Calculated properties

Calculations on the reaction O-SnCl3* + H2O → O-SnCl2(OH)* + HCl (co-reactant's ligand exchange; following O-H* + SnCl4 → O-SnCl3* + HCl; the grafted Sn is bonded to one O of the surface) on α-cristobalite SiO2(101) with a single-silanol density of 4.9 nm⁻² (1.63 nm² supercell) with r2SCAN+rVV10 yield a length of the new Sn-O bond in the product of 1.95 Å and a length of the new H-O bond in the product of 0.98 Å.